Calculated properties

a mean-field microkinetic model on rev-vdW-DF2 (worse than guessing on published processes) run on thermal ALD of rhodium films on Rh(111) from RhH(PF3)4, with HCOOH as the second reactant, doses: 10 Pa for 2 s then 100 Pa for 10 s, with 5 s purges (remark: this model missed its lab check; self-limited growth, with solid Rh2P favoured; the precursor alone deposits more if its residues can form a compound; not yet steady; growth that counts as self-limited may still rise with the dose) finished: net Rh growth per cycle (200 °C) = 1.2 atoms/nm²